DFT results

## intermediate species in In–O bond rupture via F⁻ attack on InCl2(H2O)-OIn(OH)2(H2O) (a molecular model of In2O3) in aqueous medium, 3 further explicit waters, etchant at 1 mol/L, a path on which the metal first binds the new group; at this point: with the bond whole and a new group other than water on the metal
ωB97M-V/SMD//B3LYP-D4 results
WBI of the In–O bond to the leaving group: 0.35
IAO charge on the central In atom: 1.34 e
q_IAO(leaving O): -0.91 e
Wiberg bond index of the newly formed In–F bond: 0.35